DFT results

Crystal & Space group & Theory & Volume [Å³ per atom] \\
\hline
tetragonal MoTi$_4$ & No. 87 & r2SCAN+rVV10 & 16.7 \\